Calculated properties

Ru2AlSi2 (I4/mmm) | r²SCAN | average volume per atom: 13.1 Å³ per atom
LaY2ScNi4 (Pmm2) | r²SCAN | average volume per atom: 19.8 Å³ per atom
Ni15O16 (No. 139) | r2SCAN+U | average volume per atom: 9.3 Å³ per atom
C2TiW (No. 194) | r²SCAN | average volume per atom: 10.1 Å³ per atom
CMg4N4 (No. 19) | HSE06 | average volume per atom: 11.6 Å³ per atom
KSc4O2N3 (R-3m) | r2SCAN+rVV10 | average volume per atom: 12.2 Å³ per atom
Bi17CaMg18Na17Rh (No. 99) | r2SCAN+rVV10 | average volume per atom: 28.0 Å³ per atom
C8GeNb4Sc4Zr2 (No. 10) | r²SCAN | average volume per atom: 13.4 Å³ per atom